Simulation summary

cubic intermetallic NaPdAg$_6$ [No. 225] by DFT (PBE) -> ΔE$_f$ -0.04 eV/atom
Sr7ClF13 [P-6] by r2SCAN meta-GGA -> ΔE$_f$ -4.11 eV/atom
hexagonal barium germanide BaGe$_5$ [No. 191] by DFT (PBEsol) -> ΔE$_f$ -0.24 eV/atom
cubic NaBF$_4$ [No. 216] by r2SCAN meta-GGA -> ΔE$_f$ -3.03 eV/atom; vs lab value: NaBF4 (Cmcm): formation enthalpy = -1774 kJ/mol (single crystal, 298 K)
tetragonal calcium thallium hydride Ca$_3$TlH$_4$ [No. 123] by r2SCAN meta-GGA -> ΔE$_f$ -0.60 eV/atom
monoclinic La$_2$C$_2$I [No. 15] by r2SCAN meta-GGA -> ΔE$_f$ -0.87 eV/atom
KIO3 [Cm] by r2SCAN+rVV10 -> ΔE$_f$ -1.05 eV/atom; vs lab value: KIO3 (monoclinic): formation enthalpy = -121.5 kcal/mol, or -1.054 eV/atom (298 K)
hexagonal Pd$_3$Ni$_3$Ge$_2$As [No. 189] by r2SCAN meta-GGA -> ΔE$_f$ -0.38 eV/atom
cubic lithium platinum antimonide LiPtSb [No. 216] by r2SCAN meta-GGA -> ΔE$_f$ -0.66 eV/atom
monoclinic GeSi$_2$O$_6$ [No. 5] by r2SCAN meta-GGA -> ΔE$_f$ -2.59 eV/atom
CsClF [I4/mmm] by r2SCAN+rVV10 -> ΔE$_f$ -2.08 eV/atom
SrCaInN [Cmcm] by r2SCAN+rVV10 -> ΔE$_f$ -0.80 eV/atom